When the reaction Br* + H* → HBr(g) (recombinative desorption) at two bonded surface atoms (Si-Br and Si-H) on H/Si(110) surface, H-covered everywhere but the reaction site (periodic surface cell, 1.25 nm²) is calculated with transition-state theory on HSE06-D3(BJ)//r2SCAN+rVV10 with a CCSD(T) cluster correction (remark: r2SCAN+rVV10 missed its lab check on barriers; the products lie above the transition state; the saddle may be that of another motion), the log10 of the rate constant of crossing the barrier in s⁻¹ (400 °C) is -8.8, the log10 of the rate constant of crossing the barrier in s⁻¹ (600 °C) is -3.7, the log10 of the rate constant of crossing the barrier in s⁻¹ (800 °C) is -0.5 and the log10 of the rate constant of crossing the barrier in s⁻¹ (1000 °C) is 1.7.